We ran DFT (LDA) on the Pb_Li defect in LiCdPSe4 (I-4, No. 82) (1 of 5 replaced) (remark: doubtful: it includes the strain energy of another functional's geometry) and found that its substitution energy is 2.8 eV. We ran DFT (LDA) on the W_In defect in thortveitite-type In2Si2O7 (1 of 6 replaced) (remark: doubtful: it includes the strain energy of another functional's geometry) and found that its substitution energy is 2.5 eV. We ran N12 on C substituting for N in Ti6N (P-31m) (1 in 4) (remark: doubtful: it includes the strain energy of another functional's geometry) and found that its substitution energy is 2.1 eV. When the Ti_Mo defect (site 1 of 2) in gamma'-MoC (P63/mmc, No. 194) (1 of 16 replaced) is calculated with DFT (r2SCAN), the substitution energy is 0.2 eV. We ran DFT (r2SCAN) on the As_Te defect (next to 1 Ti and 2 Zr) in a sheet of ordered Zr0.75Ti0.25Te2 (1 of 24 replaced) (remark: doubtful) and found that its substitution energy is 0.8 eV. We ran DFT-PBEsol on the Cr_Si defect in tetragonal SiS2 (1 of 8 replaced) and found that its substitution energy is 1.9 eV. When Sb substituting for Ni in HNiOCl (Cm) (1 in 9) is calculated with DFT (r2SCAN) (remark: doubtful: it includes the strain energy of another functional's geometry), the substitution energy is 2.0 eV. We ran DFT-PBEsol on the Au_Ag defect (site 2 of 3) in Ca4MgAg3 (P4/mmm, No. 123) (1 of 12 replaced) and found that its substitution energy is -0.9 eV. When Te substituting for S (site 3 of 3) in Ta2WS5Se (Cm) (1 in 20) is calculated with HSE06+D3(BJ), the substitution energy is 1.3 eV. When the Au_Ni defect (next to 4 Co, 4 Fe and 4 Ni) in MnFeCo2Ni4 (P4mm, No. 99) (1 of 16 replaced) is calculated with DFT-PBEsol, the substitution energy is 0.7 eV. We ran DFT (LDA) on the Sb_Ge defect in ordered Sn0.8Ge0.2Se (I4, No. 79) (1 of 4 replaced) (remark: doubtful: it includes the strain energy of another functional's geometry) and found that its substitution energy is 0.4 eV. When the Ta_Sn defect in CoSn2 (I4/mcm, No. 140) (1 of 16 replaced) is calculated with DFT (r2SCAN), the substitution energy is 0.1 eV. When the Zn_In defect (site 2 of 2) in ordered In0.875Al0.125As (I-4m2, No. 119) (1 of 14 replaced) is calculated with DFT (r2SCAN) (remark: doubtful), the substitution energy is 0.7 eV. When the Al_Ti defect (14-fold site) in Ti (P6/mmm, No. 191) (1 of 36 replaced) is calculated with DFT (r2SCAN), the substitution energy is -0.9 eV. When Ag substituting for Zn (next to 2 Pd and 10 Zn) in PdZn8 (I4/mmm) (1 in 24) is calculated with DFT-PBEsol, the substitution energy is -0.2 eV. When the Ge_Ga defect in MoMnGaC (P-3m1, No. 164) (1 of 8 replaced) is calculated with DFT (r2SCAN), the substitution energy is 0.5 eV.